Calculations on a V_O centre in the near-interface region of the SiO₂/4H-SiC(11̄00) system (4.4 Å into the amorphous SiO2 from interface 1, at a site bonded to 2 Si) with r2SCAN (remark: one site in one model; one charge is only metastable; the same calculation in HSE06 missed its lab check) yield a (+1/0) charge transition level above the VBM of 4H-SiC of -0.32 eV.
Calculations on a V_O centre in the near-interface region of the Al₂O₃/4H-SiC(0001) system (0.8 Å into the amorphous Al2O3 from interface 1, the Si face, (0001), of 4H-SiC against Al2O3) with r2SCAN (remark: one site in one model; a metastable level in HSE06; includes a wider rearrangement of the stack; the same calculation in HSE06 missed its lab check) yield a (+1/0) charge transition level above the VBM of 4H-SiC of 0.68 eV.